Calculated properties

We ran DFT-LDA on a two-dimensional (2D) nanosheet of Sn$_2$Ge$_2$Se$_3$S (remark: doubtful: it includes the strain energy of another functional's geometry) and found that its enthalpy of mixing from the two-dimensional end members SnGeSe$_2$ and SnGeS$_2$ of the same structure type is -6.799 meV/atom.